r²SCAN+rVV10 gives Ag3ScCl6 [R-3, rhombohedral] a crystal density of 4.19 g/cm^3, an energy relative to competing phases of 19 meV per atom and an atomisation energy per atom of 3.55 eV atom⁻¹.
r²SCAN+rVV10 predicts that CuGePS [R3m, rhombohedral] has a crystal density of 4.47 g/cm^3, an energy relative to competing phases of -13 meV per atom and an atomisation energy per atom of 4.00 eV atom⁻¹.
r²SCAN gives SrSnS3 [Pnma, orthorhombic] a crystal density of 4.37 g/cm^3, an energy relative to competing phases of 4 meV per atom and an atomisation energy per atom of 4.06 eV atom⁻¹.
r²SCAN predicts that Sr3Pt2Zn [Pnma, orthorhombic] has a crystal density of 7.14 g/cm^3, an energy relative to competing phases of 3 meV per atom, an atomisation energy per atom of 3.78 eV atom⁻¹ and an electronic DOS g(E_F) of 0.43 per eV per atom.
r²SCAN gives MoOsBe [Ima2, orthorhombic] a crystal density of 13.35 g/cm^3, an energy relative to competing phases of -39 meV per atom, an atomisation energy per atom of 6.09 eV atom⁻¹ and an electronic DOS g(E_F) of 0.58 per eV per atom.
r²SCAN predicts that Ta2N [P-31m, trigonal] has a crystal density of 15.67 g/cm^3, an atomisation energy per atom of 7.94 eV atom⁻¹ and an electronic DOS g(E_F) of 0.293 per eV per atom. Experiment gives Ta2N (P63/mmc) a cohesive energy of 7.98 eV per atom (atomization enthalpy at 298 K, thermochemical cycle). Experiment gives Ta2N (hexagonal) a density of 15.8 g/cm³.
r²SCAN gives Nb2CP [P63/mmc, hexagonal] (no spin) a crystal density of 6.96 g/cm^3, an atomisation energy per atom of 6.85 eV atom⁻¹ and an electronic DOS g(E_F) of 0.328 per eV per atom. Experiment gives Nb2CP (P63/mmc) a density of 7.09 g/cm³ (theoretical density from lattice parameters).
r²SCAN predicts that Mg3V2O8 [Cmce, orthorhombic] has a crystal density of 3.52 g/cm^3, an energy relative to competing phases of -28 meV per atom and an atomisation energy per atom of 5.70 eV atom⁻¹. As measured, it has a density of 3.473 g/cm³ (orthorhombic, calculated from unit cell, X-ray).
r²SCAN+rVV10 gives Ba2YInSe5 [Cmc21, orthorhombic] a crystal density of 5.42 g/cm^3, an energy relative to competing phases of -9 meV per atom and an atomisation energy per atom of 4.71 eV atom⁻¹.
r²SCAN+rVV10 gives ThRh3C [Pm-3m, cubic] a crystal density of 12.13 g/cm^3, an atomisation energy per atom of 6.75 eV atom⁻¹ and an electronic DOS g(E_F) of 1.059 per eV per atom.
r²SCAN gives Tl6WO12 [R-3] a crystal density of 10.27 g/cm^3, an energy relative to competing phases of -3 meV per atom and an atomisation energy per atom of 3.98 eV atom⁻¹.
r²SCAN predicts that V6CrGa [Pm-3, cubic] has a crystal density of 6.71 g/cm^3, an energy relative to competing phases of 32 meV per atom, an atomisation energy per atom of 4.41 eV atom⁻¹ and an electronic DOS g(E_F) of 0.76 per eV per atom.
r²SCAN+D4 gives Bi2SeS2 [R3m, rhombohedral] a crystal density of 6.83 g/cm^3 and an energy relative to competing phases of 16 meV per atom.
r²SCAN gives AgZnInSe3 [Cm, monoclinic] a crystal density of 5.55 g/cm^3, an energy relative to competing phases of 19 meV per atom and an atomisation energy per atom of 3.01 eV atom⁻¹.
optB86b-vdW gives YPt17O36 [P-3m1, trigonal] a crystal density of 10.28 g/cm^3, an energy relative to competing phases of 79 meV per atom and an electronic DOS g(E_F) of 0.21 per eV per atom.
r²SCANh gives CrCd7Si8As4P12 [P1, triclinic] a crystal density of 4.18 g/cm^3 and an energy relative to competing phases of 21 meV per atom.
r²SCAN predicts that Nb3B2 [P4/mbm] has a crystal density of 7.86 g/cm^3, an atomisation energy per atom of 7.05 eV atom⁻¹ and an electronic DOS g(E_F) of 0.268 per eV per atom. Experiment gives it a density of 7.906 g/cm³ (X-ray density).
r²SCAN predicts that Ag2In2TeS3 [C2, monoclinic] has a crystal density of 5.20 g/cm^3, an energy relative to competing phases of 21 meV per atom and an atomisation energy per atom of 3.22 eV atom⁻¹.
r²SCAN gives Zr2SiAs3 [Pmn21, orthorhombic] a crystal density of 6.48 g/cm^3, an energy relative to competing phases of 22 meV per atom, an atomisation energy per atom of 5.01 eV atom⁻¹ and an electronic DOS g(E_F) of 0.19 per eV per atom.
r²SCAN+rVV10 predicts that In4As3S [I-42m, tetragonal] has a crystal density of 5.19 g/cm^3, an energy relative to competing phases of 112 meV per atom, an atomisation energy per atom of 3.19 eV atom⁻¹ and an electronic DOS g(E_F) of 0.25 per eV per atom.
r²SCAN gives Ba5Sb2O2 [Cc, monoclinic] a crystal density of 5.02 g/cm^3, an energy relative to competing phases of 26 meV per atom and an atomisation energy per atom of 4.31 eV atom⁻¹.
r²SCAN gives Ba24Nb15VO64 [R3m, rhombohedral] a crystal density of 5.31 g/cm^3, an energy relative to competing phases of 24 meV per atom and an atomisation energy per atom of 6.35 eV atom⁻¹.
r²SCAN+rVV10 predicts that malayaite (CaSnSiO5) has a crystal density of 4.57 g/cm^3, an energy relative to competing phases of -7 meV per atom and an atomisation energy per atom of 5.91 eV atom⁻¹. As measured, it has a density of 4.3 g/cm³ (malayaite).
r²SCAN gives PrPt5 [P6/mmm, hexagonal] a crystal density of 16.68 g/cm^3, an energy relative to competing phases of -70 meV per atom and an electronic DOS g(E_F) of 0.66 per eV per atom.